DFT results

With HSE06, we obtain for substitutional zirconium on the hafnium site paired with substitutional zirconium on the hafnium site in monoclinic HfO₂ (P2₁/c) (charge -1, spin 1/2, about C1 symmetry, nucleus: O with 2 Hf at 2.11 to 2.25 Å and 2 Zr at 2.15 to 2.21 Å, 2.21 Å from the atom with the most spin) an isotropic ¹⁷O hyperfine constant A_iso of 0.73 MHz, an A_dip(¹⁷O) (A∥ = A_iso + 2A_dip) of -6.15 MHz, a C_Q(¹⁷O) of 0.32 MHz, an EFG asymmetry parameter η of 0.78, a Voronoi spin population of the atom of 0.075 electrons and a N_p↑ − N_p↓ in the atom's PAW sphere of 0.015 electrons.
Calculations on N on O's site next to Si on Al's site in alpha-Al2O3 (R-3c) (charge +1, spin 1/2, about C1 symmetry, nucleus: O with 4 Al at 1.85 to 2.03 Å, 2.72 Å from the atom with the most spin) with DD-PBE0 on HSE06 geometries yield an isotropic ¹⁷O hyperfine constant A_iso of -12.8 MHz, an A_dip(¹⁷O) (A∥ = A_iso + 2A_dip) of -6.18 MHz, a C_Q(¹⁷O) of 2.35 MHz and a Voronoi spin population of the atom of 0.035 electrons.
Calculations on substitutional silicon on the hafnium site paired with an oxygen vacancy in HfO₄Zr (Pc) (polar orthorhombic phase, Hf and Zr in alternate (001) planes, charge +1, spin 1/2, on the O site with 2 Hf and 2 Zr at a mean 2.19 Å, about C1 symmetry, nucleus: O with 2 Zr at 2.05 to 2.10 Å and 1 Hf at 2.14 Å, 5.09 Å from the atom with the most spin) with r²SCAN on HSE06 geometries (remark: this charge is never the stable one; in a test radical the isotropic part was over 25% off the all-electron value) yield an isotropic ¹⁷O hyperfine constant A_iso of -9.60 MHz and an A_dip(¹⁷O) (A∥ = A_iso + 2A_dip) of -2.15 MHz.
With PBEsol on HSE06 geometries, we obtain for B on Mg's site next to Ga on Mg's site in MgO (Fm-3m) (charge +1, spin 1/2, about Cs symmetry, nucleus: O with 6 Mg at 2.09 to 2.12 Å, 2.99 Å from the atom with the most spin) (remark: this charge is never the stable one) an isotropic ¹⁷O hyperfine constant A_iso of -16.4 MHz, an A_dip(¹⁷O) (A∥ = A_iso + 2A_dip) of -0.34 MHz, a C_Q(¹⁷O) of 0.38 MHz and a Voronoi spin population of the atom of 0.004 electrons.